Calculated properties

crystal, case, functional, mean polar displacement of the anions from their fluorite sites [Å]
polar orthorhombic (Pca21) HfO2 with Nd on 6.25% of the cation sites and compensating vacancies on 1.56% of the O sites, "(111) film at -2% biaxial strain, one quasi-random Hf30Nd2O63 cell", r2SCAN+rVV10, 0.276